First-principles data

solid Bi(OtBu)3 (molecular crystal, space group P63, 6 formula units per primitive cell) was studied in rev-vdW-DF2, where its ⟨Bi–O⟩ equals 2.125 Å, its closest intermolecular C···H contact equals 2.62 Å, its shortest intermolecular H···H distance equals 2.22 Å, its shortest intermolecular C···C distance equals 3.63 Å and its shortest intermolecular Bi···Bi distance equals 4.06 Å.